| formula | symmetry | system | functional | average electron effective mass [m0] |
|---|---|---|---|---|
| ordered ReS1.5Se0.5 | P-1 | ultrathin sheet, 2-layer | rev-vdW-DF2 | 0.73 |